* BaPt2Zn2 (space group I4/mmm): r2SCAN meta-GGA r2SCAN square-wire resistivity ρ (w = 8 nm, T = 300 K) 35.2 μΩ·cm
* rhombohedral CaCN2 (space group R-3m), temperature: 300: Boltzmann equation in PET-MAD (on a structure that the potential relaxed and DFT didn't) Λ_50 at 300 K (phonon BTE, MLIP) 19.2 nm
* tetragonal GaNaGeO4 (space group I-4): r2SCAN meta-GGA volume 14 Å³/atom
* cubic Rb2ZnF6 (rubidium zinc fluoride) (space group Fm-3m): r2SCAN meta-GGA formation energy -2.3 eV per atom